quartz (silica) (P3221, no. 154), P-C pair (P_{Si}–C_{O}), N↑ − N↓ equivalent to 2 μB at q = +1 and 1 μB at q = 0; HISS (remark: from an extrapolated curve; such barriers missed their lab check, and real ones can be far lower); classical e⁻ capture barrier (CCD curve crossing, q_initial = +1): 2.13 eV
4H-silicon carbide, Sc-Sc pair (Sc_{Si}–Sc_{Si}), on two quasi-cubic Si lattice sites, total spin moment 0 μB in the 0 charge state and 1 μB in the -1 charge state, a metastable rather than ground state in the -1 charge state; DD-r2SCAN (remark: the spin is unsure; may be a broken-symmetry spin state; from an extrapolated curve; such barriers missed their lab check, and real ones can be far lower); E_b,p (classical, CC diagram, q = -1 before capture): 0.11 eV
rutile TiO2 (P42/mnm), Tc on Ti's site, net spin 0 μB at charge +3 and 1 μB at charge +2; DD-r2SCAN (remark: depends on the cell's size; the host also self-traps holes; such barriers missed their lab check, and real ones can be far lower); E_b,p (classical, CC diagram, q = +2 before capture): 0.01 eV; Marcus activation energy for hole capture by the defect in charge state +2: 0.01 eV
diamond cubic Si (Fd-3m), N on Si's site next to Zn on Si's site, net spin 1 μB at charge 0 and 0 μB at charge -1; HISS (remark: from an extrapolated curve; such barriers missed their lab check, and real ones can be far lower); classical e⁻ capture barrier (CCD curve crossing, q_initial = 0): 0.76 eV; E_b,p (classical, CC diagram, q = -1 before capture): 0.09 eV
wurtzite AlN (P63mc), Sc on Al's site next to interstitial H, net spin 0 μB at charge +1 and 1 μB at charge 0, in a metastable form at charge +1; HISS (remark: one charge is never the lowest (negative U); the carrier moves to other atoms on the way, and a lower barrier may exist; one vibration describes it poorly; such barriers missed their lab check, and real ones can be far lower); classical e⁻ capture barrier (CCD curve crossing, q_initial = +1): 0.56 eV
wurtzite gallium nitride (P63mc, no. 186), H-Fe pair (H_{i}–Fe_{Ga}), net spin moment: 5 μB for charge +1, 4 μB for charge 0, metastable defect configuration for charge +1; r2SCAN (remark: the carrier changes its orbital on the way; one vibration describes it poorly; from an extrapolated curve; such barriers missed their lab check, and real ones can be far lower); classical e⁻ capture barrier (CCD curve crossing, q_initial = +1): 0.00 eV
baddeleyite (zirconia), C on the O site (C_{O}), O site with Zr coordination number 3 and average bond distance 2.09 Å, supercell moment 2 μB for charge +2, 1 μB for charge +1, metastable atomic arrangement for charge +1; HSE06 (remark: one charge is never the lowest (negative U); the spin is unsure; from an extrapolated curve; such barriers missed their lab check, and real ones can be far lower); classical e⁻ capture barrier (CCD curve crossing, q_initial = +2): 0.43 eV
beta-silicon nitride, P-P pair (P_{Si}–P_{Si}), N↑ − N↓ equivalent to 1 μB at q = -1 and 0 μB at q = -2; HSE06 (remark: it has rearranged away from the named sites; one charge is never the lowest (negative U); such barriers missed their lab check, and real ones can be far lower); classical e⁻ capture barrier (CCD curve crossing, q_initial = -1): 0.01 eV; nonradiative electron capture barrier in the Marcus approximation, charge state -1 before capture: 0.01 eV; Marcus activation energy for hole capture by the defect in charge state -2: 1.67 eV
m-hafnium oxide, N-Ti pair (N_{i}–Ti_{Hf}), net spin moment: 0 μB for charge +3, 1 μB for charge +2, metastable defect configuration for charge +3; r2SCAN (remark: the host also self-traps holes; such barriers missed their lab check, and real ones can be far lower); E_b,p (classical, CC diagram, q = +2 before capture): 0.09 eV; Marcus activation energy for hole capture by the defect in charge state +2: 0.09 eV
bixbyite indium oxide, H-N pair (H_{i}–N_{O}), net spin moment: 1 μB for charge +3, 0 μB for charge +2, metastable defect configuration for charge +3; DD-r2SCAN (remark: it has rearranged away from the named sites; one charge is never the lowest (negative U); the pair isn't bound at some charges; one vibration describes it poorly; the host also self-traps holes; such barriers missed their lab check, and real ones can be far lower); E_b,p (classical, CC diagram, q = +2 before capture): 0.01 eV; Marcus activation energy for hole capture by the defect in charge state +2: 0.01 eV
rutile germanium dioxide, Hg on the Ge site (Hg_{Ge}), N↑ − N↓ equivalent to 0 μB at q = +2 and 1 μB at q = +1; HSE06 (remark: from an extrapolated curve; such barriers missed their lab check, and real ones can be far lower); classical e⁻ capture barrier (CCD curve crossing, q_initial = +2): 2.24 eV
monoclinic InGaZnO4 (IGZO) (P2/m, no. 10), vacancy-Al pair (V_{Ga}–Al_{Ga}), cation-ordered cell, M = 1 μB at charge 0, M = 0 μB at charge -1; r2SCAN (remark: the spin is unsure; one charge is never the lowest (negative U); the carrier changes its orbital on the way; from an extrapolated curve; such barriers missed their lab check, and real ones can be far lower); E_b,p (classical, CC diagram, q = -1 before capture): 0.00 eV
rock-salt magnesium oxide, vacancy on the Mg sublattice (V_{Mg}), N↑ − N↓ equivalent to 2 μB at q = 0 and 1 μB at q = -1; r2SCAN (remark: less sure for a partly filled level; from an extrapolated curve; such barriers missed their lab check, and real ones can be far lower); E_b,p (classical, CC diagram, q = -1 before capture): 0.02 eV; Marcus activation energy for hole capture by the defect in charge state -1: 0.02 eV
ordered Hf0.5Zr0.5O2 (Pc, no. 7), C on the O site (C_{O}), on the O sublattice with 2 Hf and 2 Zr neighbours, average bond length 2.19 Å, total magnetization 1 μB for q = -1 and 0 μB for q = -2; HSE06 (remark: one charge is never the lowest (negative U); such barriers missed their lab check, and real ones can be far lower); classical e⁻ capture barrier (CCD curve crossing, q_initial = -1): 0.69 eV; nonradiative electron capture barrier in the Marcus approximation, charge state -1 before capture: 0.68 eV
zinc-blende gallium arsenide (F-43m, no. 216), Ga-on-As antisite (Ga_{As}), N↑ − N↓ equivalent to 3 μB at q = +1 and 2 μB at q = 0; HISS (remark: the spin is unsure; from an extrapolated curve; such barriers missed their lab check, and real ones can be far lower); classical e⁻ capture barrier (CCD curve crossing, q_initial = +1): 0.80 eV
monoclinic gallium oxide, Se on the O site (Se_{O}), O site type: 3 × Ga at mean 1.91 Å, spin polarization 1 μB at q = +3 and 0 μB at q = +2; DD-r2SCAN (remark: one charge is never the lowest (negative U); such barriers missed their lab check, and real ones can be far lower); classical e⁻ capture barrier (CCD curve crossing, q_initial = +3): 1.42 eV; nonradiative electron capture barrier in the Marcus approximation, charge state +3 before capture: 1.81 eV